1. monoclinic TiS₃ in P2₁/m, chlorine at the sulfur position (Cl_S) (site 3 of 3), under +0.75% of biaxial strain in the (001) plane, 4.17% Cl: LDA (remark: doubtful) cell spin magnetic moment 0.138 μB, max. atomic spin moment ms 0.060 μB
2. coesite (SiO2) in C2/c, N substituting for O (site 3 of 5), 1 in 16: PBE cell spin magnetic moment 1 μB, max. atomic spin moment ms 0.566 μB
3. rhombohedral Be₂RbBO₃F₂ in R32, neutral missing fluorine atom (V_F), 36-atom cell: AM05 cell spin magnetic moment 1 μB, max. atomic spin moment ms 0.156 μB
4. monoclinic GeSi₂N₄ in Pm, carbon at the nitrogen position (C_N) (site 6 of 8), 1 in 16: PBEsol cell spin magnetic moment 1 μB, max. atomic spin moment ms 0.223 μB
5. trigonal Zn₂CdMgO₄ in P3m1, copper at the zinc position (Cu_Zn) (site 1 of 2), 1 in 8: PBEsol cell spin magnetic moment 1 μB, max. atomic spin moment ms 0.554 μB
6. orthorhombic GeTi₃O₈ in C222, nitrogen at the oxygen position (N_O) (site 1 of 3), 12.5% N: LDA cell spin magnetic moment 0.999 μB, max. atomic spin moment ms 0.231 μB
7. monoclinic VTa₃O₁₀ in Pm, nitrogen at the oxygen position (N_O) (site 10 of 10), 5% N: PBEsol cell spin magnetic moment 1 μB, max. atomic spin moment ms 0.557 μB
8. MoVS2Te2 in P3m1, neutral Mo-on-V antisite, 24-atom cell: PBE+D3(BJ) cell spin magnetic moment 1.679 μB, max. atomic spin moment ms 0.415 μB
9. Sn₄SSe₇, neutral missing tin atom (V_Sn) (site 4 of 4) in a sheet, 36-atom cell: PBE cell spin magnetic moment 2 μB, max. atomic spin moment ms 0.361 μB
10. tetragonal TiO₂ in I4/mmm, indium at the titanium position (In_Ti), 8.33% In: LDA (remark: doubtful: the moment doesn't fit the electron count, so bands are partly filled on this k-mesh) cell spin magnetic moment 0.852 μB, max. atomic spin moment ms 0.132 μB
11. orthorhombic BeBr₂ in Ibam, neutral missing bromine atom (V_Br), 30-atom cell: r2SCAN+D3(BJ) cell spin magnetic moment 1 μB, max. atomic spin moment ms 0.167 μB
12. Na2Cu2TeO6 in C2/m, neutral Na vacancy, 33-atom cell: PBE cell spin magnetic moment 1 μB, max. atomic spin moment ms 0.554 μB
13. AlN, neutral hydrogen interstitial (Hᵢ), 36-atom cell: PBE cell spin magnetic moment 1 μB, max. atomic spin moment ms 0.431 μB
14. trigonal GaIn₃Se₃S in P3m1, antimony at the sulfur position (Sb_S), under -3% of biaxial strain in the (0001) plane (on the ordered crystal's own axes), 1 in 4: optB86b-vdW (remark: doubtful) cell spin magnetic moment 0.334 μB, max. atomic spin moment ms 0.028 μB
15. Ag3PO4 in P-43n, neutral H interstitial, 32-atom cell: PBEsol (remark: doubtful: the moment doesn't fit the electron count, so bands are partly filled on this k-mesh) cell spin magnetic moment 0.527 μB, max. atomic spin moment ms 0.057 μB
16. trigonal Al₄In₄ScY₃N₁₂ in P3m1, neutral missing indium atom (V_In) (site 1 of 2), 24-atom cell: r²SCAN (remark: doubtful: the cell isn't fully relaxed) cell spin magnetic moment 3 μB, max. atomic spin moment ms 0.475 μB
17. trigonal GeSi₂ in P3m1, arsenic at the silicon position (As_Si) (next to 4 Si), 1 in 16: PBE (remark: doubtful: the moment doesn't fit the electron count, so bands are partly filled on this k-mesh) cell spin magnetic moment 0.585 μB, max. atomic spin moment ms 0.027 μB
18. trigonal SnSSe in P3m1, niobium at the tin position (Nb_Sn) (site 2 of 2), 25% Nb: MS2 (remark: doubtful: the moment doesn't fit the electron count, so bands are partly filled on this k-mesh) cell spin magnetic moment 0.716 μB, max. atomic spin moment ms 0.533 μB
19. rutile HfO2 in P42/mnm, neutral Hf vacancy, 24-atom cell: PBEsol (remark: doubtful) cell spin magnetic moment 3.967 μB, max. atomic spin moment ms 0.605 μB
20. hexagonal Tl₃AsO₄ in P6₃, silicon at the arsenic position (Si_As), 1 in 4: AM05 (remark: doubtful) cell spin magnetic moment 0.332 μB, max. atomic spin moment ms 0.045 μB
21. Cu2O in Pn-3m, Co substituting for Cu, 1 in 16: PBE cell spin magnetic moment 2 μB, max. atomic spin moment ms 1.875 μB
22. tetragonal TaRbCs₂O₈ in I-42m, fluorine at the oxygen position (F_O) (7-fold site), 1 in 16: PBE (remark: doubtful) cell spin magnetic moment 0.000 μB, max. atomic spin moment ms 0.000 μB
23. monoclinic InScSi₂O₇ in C2, neutral scandium self-interstitial (Scᵢ), 33-atom cell: LDA cell spin magnetic moment 1 μB, max. atomic spin moment ms 0.401 μB
24. monoclinic GaLiSiO₄ in C2/m, neutral missing lithium atom (V_Li), 28-atom cell: r²SCAN cell spin magnetic moment 0.999 μB, max. atomic spin moment ms 0.163 μB
25. Mn2ZrSnO6 in R3, Bi substituting for Sn, 1 in 4: PBE+U cell spin magnetic moment 1 μB, max. atomic spin moment ms 4.620 μB
26. calcite CaCO₃, chlorine at the oxygen position (Cl_O), 1 in 24: AM05 cell spin magnetic moment 1 μB, max. atomic spin moment ms 0.346 μB
27. NaBiS2 in R-3m, As substituting for S, 1 in 14: r²SCAN cell spin magnetic moment 1 μB, max. atomic spin moment ms 0.237 μB
28. rhombohedral FeCrO₃ in R32, manganese at the chromium position (Mn_Cr), 1 in 8: PW91+U cell spin magnetic moment 1 μB, max. atomic spin moment ms 4.272 μB
29. triclinic TiPbO₃ in P-1, aluminum at the lead position (Al_Pb), 1 in 8: PBE (remark: doubtful) cell spin magnetic moment 0.332 μB, max. atomic spin moment ms 0.058 μB
30. orthorhombic ReCsO₄ in Fddd, tungsten at the rhenium position (W_Re), 1 in 4: MS2 cell spin magnetic moment 1 μB, max. atomic spin moment ms 0.164 μB
31. SiGe5N8 in Pm, neutral Ge vacancy (site 3 of 5), 28-atom cell: r²SCAN cell spin magnetic moment 4 μB
32. monoclinic NbYO₄ in P2/c, neutral yttrium self-interstitial (Yᵢ), 24-atom cell: PBEsol cell spin magnetic moment 1 μB, max. atomic spin moment ms 0.181 μB